Within MS2, C1 O2 [Pa-3, no. 205] (at 1 GPa) is found to have a conduction-band effective mass of 0.70 m0.